DFT results

1. amorphous InGaZnO4, nearest metal to an H on metal at an O vacancy holding two H (charge 0): LAK on r²SCAN geometries (remark: such values missed their lab check; a learned potential made the glass; some sites include a lasting rearrangement of the glass) size of the quadrupole coupling C_Q of ⁷¹Ga (mean over 7 sites where that is Ga) 14.5 MHz, size of the quadrupole coupling C_Q of ⁷¹Ga (lowest of 7 sites where that is Ga) 7.7 MHz, size of the quadrupole coupling C_Q of ⁷¹Ga (highest of 7 sites where that is Ga) 25.8 MHz, scatter (1σ) of the size of the quadrupole coupling C_Q of ⁷¹Ga (over 7 sites where that is Ga) 6.7 MHz